Crystal, Symmetry, System, Functional, Remark, Result
Hg2INaO2, No. 180, electron carriers, HSE06 with spin–orbit coupling, -, Seebeck coefficient S at T = 900 K and doping concentration 1e+18 cm⁻³ -538 μV/K; Seebeck coefficient S at T = 900 K and doping concentration 1e+19 cm⁻³ -342 μV/K; Seebeck coefficient S at T = 900 K and doping concentration 1e+20 cm⁻³ -159 μV/K
LaP7, P21/c, electrons, HSE06 with spin–orbit coupling, -, Seebeck coefficient S at T = 900 K and doping concentration 1e+18 cm⁻³ -669 μV/K; Seebeck coefficient S at T = 900 K and doping concentration 1e+19 cm⁻³ -473 μV/K; Seebeck coefficient S at T = 900 K and doping concentration 1e+20 cm⁻³ -277 μV/K; Seebeck coefficient S at T = 900 K and doping concentration 1e+21 cm⁻³ -97 μV/K
GaO6RhZn3, No. 160, valence-band holes, HSE06 with spin–orbit coupling, "The holes are so heavy that they may hop rather than move in bands, which the calculation assumes", Seebeck coefficient S at T = 900 K and doping concentration 1e+18 cm⁻³ 790 μV/K; Seebeck coefficient S at T = 900 K and doping concentration 1e+19 cm⁻³ 592 μV/K; Seebeck coefficient S at T = 900 K and doping concentration 1e+20 cm⁻³ 392 μV/K; Seebeck coefficient S at T = 900 K and doping concentration 1e+21 cm⁻³ 186 μV/K
Sn2O(CN2), Pccn, holes, r2SCAN with spin–orbit coupling, -, Seebeck coefficient S at T = 900 K and doping concentration 1e+18 cm⁻³ 588 μV/K; Seebeck coefficient S at T = 900 K and doping concentration 1e+19 cm⁻³ 391 μV/K; Seebeck coefficient S at T = 900 K and doping concentration 1e+20 cm⁻³ 202 μV/K; Seebeck coefficient S at T = 900 K and doping concentration 1e+21 cm⁻³ 70 μV/K
calcium ferrite-type MgAl2O4, Pnma, electrons, r2SCAN with spin–orbit coupling, -, Seebeck coefficient S at T = 900 K and doping concentration 1e+18 cm⁻³ -517 μV/K; Seebeck coefficient S at T = 900 K and doping concentration 1e+19 cm⁻³ -321 μV/K; Seebeck coefficient S at T = 900 K and doping concentration 1e+20 cm⁻³ -142 μV/K
copper barium tin sulfide, No. 152, electron carriers, r2SCAN with spin–orbit coupling, "The undoped crystal's own electrons and holes change the coefficient by 10 μV/K or more up to 10¹⁸ per cm³ at 900 K, and the second set's often at heavier doping and lower temperature too. Those values hang on the gap, and on giving electrons and holes the same relaxation time. r2SCAN usually makes a gap too narrow. HSE06 gives these bands a gap of 1.60 eV", Seebeck coefficient S at T = 900 K and doping concentration 1e+18 cm⁻³ -386 μV/K; Seebeck coefficient S at T = 900 K and doping concentration 1e+19 cm⁻³ -238 μV/K; Seebeck coefficient S at T = 900 K and doping concentration 1e+20 cm⁻³ -95 μV/K
Sr4Al6O12S, I-43m, electrons, r2SCAN with spin–orbit coupling, -, Seebeck coefficient S at T = 900 K and doping concentration 1e+18 cm⁻³ -530 μV/K; Seebeck coefficient S at T = 900 K and doping concentration 1e+19 cm⁻³ -333 μV/K; Seebeck coefficient S at T = 900 K and doping concentration 1e+20 cm⁻³ -152 μV/K
orthorhombic cesium lead tribromide, -, electron carriers, r2SCAN with spin–orbit coupling, -, Seebeck coefficient S at T = 900 K and doping concentration 1e+18 cm⁻³ -670 μV/K; Seebeck coefficient S at T = 900 K and doping concentration 1e+19 cm⁻³ -471 μV/K; Seebeck coefficient S at T = 900 K and doping concentration 1e+20 cm⁻³ -274 μV/K; Seebeck coefficient S at T = 900 K and doping concentration 1e+21 cm⁻³ -94 μV/K
stillwellite-type barium borophosphate, -, electron carriers, r2SCAN with spin–orbit coupling, -, Seebeck coefficient S at T = 900 K and doping concentration 1e+18 cm⁻³ -545 μV/K; Seebeck coefficient S at T = 900 K and doping concentration 1e+19 cm⁻³ -348 μV/K; Seebeck coefficient S at T = 900 K and doping concentration 1e+20 cm⁻³ -163 μV/K
C7H2Ag2O6, No. 15, valence-band holes, r2SCAN with spin–orbit coupling, -, Seebeck coefficient S at T = 900 K and doping concentration 1e+18 cm⁻³ 756 μV/K; Seebeck coefficient S at T = 900 K and doping concentration 1e+19 cm⁻³ 558 μV/K; Seebeck coefficient S at T = 900 K and doping concentration 1e+20 cm⁻³ 361 μV/K; Seebeck coefficient S at T = 900 K and doping concentration 1e+21 cm⁻³ 169 μV/K
ordered GeSe1.5S0.5, No. 8, electron carriers, HSE06 with spin–orbit coupling, -, Seebeck coefficient S at T = 900 K and doping concentration 1e+18 cm⁻³ -556 μV/K; Seebeck coefficient S at T = 900 K and doping concentration 1e+19 cm⁻³ -359 μV/K; Seebeck coefficient S at T = 900 K and doping concentration 1e+20 cm⁻³ -177 μV/K; Seebeck coefficient S at T = 900 K and doping concentration 1e+21 cm⁻³ -84 μV/K
F8In2Zn3, No. 12, valence-band holes, r2SCAN with spin–orbit coupling, -, Seebeck coefficient S at T = 900 K and doping concentration 1e+18 cm⁻³ 724 μV/K; Seebeck coefficient S at T = 900 K and doping concentration 1e+19 cm⁻³ 525 μV/K; Seebeck coefficient S at T = 900 K and doping concentration 1e+20 cm⁻³ 328 μV/K; Seebeck coefficient S at T = 900 K and doping concentration 1e+21 cm⁻³ 137 μV/K